First-principles data

Calculations on rhombohedral VTi2CN2 (R3m) with r²SCAN yield an elastic shear modulus of 191 GPa and an E-modulus of 471 GPa.